Task: estimate the HSE06 result for a tin monovacancy in 2H-tin disulfide.
Answer: (2+/0) level relative to the valence band maximum 1.18 eV, (2+/0) level's depth below the conduction band minimum 1.22 eV, (0/2-) level relative to the valence band maximum 2.23 eV and (0/2-) level's depth below the conduction band minimum 0.17 eV